{"formula": "NiRu₂HfGe₂", "sg": "#115", "xc": "GGA-PBEsol", "volume [Å³ per atom]": 15}
{"formula": "Y₃SiN", "sg": "#63", "case": "+1% biaxial strain in the (001) plane", "xc": "GGA-PBEsol", "volume [Å³ per atom]": 20}
{"formula": "SnIn₃Ni₁₂", "sg": "#123", "xc": "HSE06 hybrid DFT", "remark": "doubtful", "volume [Å³ per atom]": 13}
{"formula": "Sn₂HgCdCu₄Te₈", "sg": "#38", "case": "at 8 GPa", "xc": "r2SCAN meta-GGA", "volume [Å³ per atom]": 27}